vdW-DF2 predicts that W4Ru3Co (space group Fmmm) has a near-Fermi-level density of states (DOS, window half-width ≈ 0.4 eV) of 0.896 states/eV per atom. DFT-PBEsol gives a neutral In vacancy in Sc5In2Al (space group I4/mmm) (32-atom cell) a near-Fermi-level density of states (DOS, window half-width ≈ 0.4 eV) of 1.254 states/eV per atom. DFT-r2SCAN predicts that Pd5Sn (space group C2/m) has a near-Fermi-level density of states (DOS, window half-width ≈ 0.4 eV) of 0.735 states/eV per atom. HSE12s predicts that W substituting for Sc (10-fold site) in Sc3Pd2 (space group R-3) (1 in 18) has a near-Fermi-level density of states (DOS, window half-width ≈ 0.4 eV) of 0.762 states/eV per atom. optB88-vdW predicts that PtPdSi2 (space group P21/m) (-2% biaxial strain in the (100) plane, indexed on the ordered cell) has a near-Fermi-level density of states (DOS, window half-width ≈ 0.4 eV) of 0.245 states/eV per atom. DFT (LDA) predicts that CrFe2Ni5 (space group I4/mmm) (remark: doubtful) has a near-Fermi-level density of states (DOS, window half-width ≈ 0.4 eV) of 1.169 states/eV per atom, a spin polarization ratio near the Fermi energy of -46.80 % and a largest on-site spin moment of 2.354 Bohr magnetons. DFT-r2SCAN predicts that neutral Ta on the Si site (TaSi) (next to 1 Nb, 5 Si, 1 Ta and 3 W) in TaNbWSi6 (space group Fmm2) (simulation box of 27 atoms) has a near-Fermi-level density of states (DOS, window half-width ≈ 0.4 eV) of 0.292 states/eV per atom. OFR2 predicts that Zr6AuBi2 (space group P31m) has a near-Fermi-level density of states (DOS, window half-width ≈ 0.4 eV) of 0.731 states/eV per atom. WC predicts that Ba4LaO5 (space group I4) has a near-Fermi-level density of states (DOS, window half-width ≈ 0.4 eV) of 0.196 states/eV per atom. DFT-PBEsol gives a neutral Ir vacancy (VIr) (5-fold site) in ThIr2Ge2 (space group P4/nmm) (simulation box of 40 atoms) a near-Fermi-level density of states (DOS, window half-width ≈ 0.4 eV) of 0.507 states/eV per atom. TASK predicts that Ge substituting for Pt in L12 CrPt3 (space group Pm-3m) (8.33% Ge) has a near-Fermi-level density of states (DOS, window half-width ≈ 0.4 eV) of 0.846 states/eV per atom, a spin polarization ratio near the Fermi energy of 62.44 %, a total spin magnetic moment of the cell of 13.53 Bohr magnetons and a largest on-site spin moment of 3.596 Bohr magnetons. v2-sregTM gives MoP (space group P3m1) a near-Fermi-level density of states (DOS, window half-width ≈ 0.4 eV) of 0.413 states/eV per atom.